Computed values

We ran r2SCAN+rVV10 on the reaction O-[C5H13O2Si]* + HfI4 → O-HfI3* + [C5H13O2Si]I at a full inhibitor layer of trimethoxy(propyl)silane (bound by Si(nPr)(OMe)3 + H* → SiC5H13O2* + CH4O; 2.8 per nm²) on amorphous SiO2 surface bearing 4.1 OH groups per nm² (cell footprint 1.45 nm²) (remark: not checked against measurements; a higher saddle may lie on the way; an unconfirmed saddle; one patch of a glass that a learned potential made; the slab has a lower form) and found that its transition-state energy (relative to the separated reactants) is 2.45 eV and its activation barrier (from the adsorbed state) is 2.95 eV.